{"compound": "Hf4Fe4Cu2Rh2AlIn3", "space_group": "Fmm2", "system": "+1% biaxial strain in the (001) plane", "method": "DFT (r2SCAN)", "density of states within about 0.4 eV of the Fermi energy [states/eV per atom]": 0.657, "near-E_F spin polarization [%]": -11.13}
{"compound": "Cr3FeCo4", "space_group": "I4/mmm", "system": "-1.5% biaxial strain in the (001) plane", "method": "DFT-PBEsol", "remark": "doubtful", "density of states within about 0.4 eV of the Fermi energy [states/eV per atom]": 1.113, "largest local spin magnetic moment μ_spin [μ_B]": 1.485, "E_strain [meV per atom]": 5.683, "mean in-plane stress σ_∥ (positive = tensile) [GPa]": -5.809, "near-E_F spin polarization [%]": -0.97}
{"compound": "Rb₂MnH₄", "space_group": "I4/mmm, tetragonal", "system": "in the unit cell of Rb₂MgH₄", "method": "DFT-PBEsol", "⟨d_NN⟩ [Å]": 2.198, "average nearest-neighbor distance at the 6-coordinate Mn site [Å]": 1.986}
{"compound": "Mo₂IrPt₅", "space_group": "Amm2, orthorhombic", "system": "biaxial ε_∥ = -2%, (001) plane", "method": "PET-OMat-S (machine-learned potential)", "E_strain [meV per atom]": 17.71, "mean in-plane stress σ_∥ (positive = tensile) [GPa]": -9.405}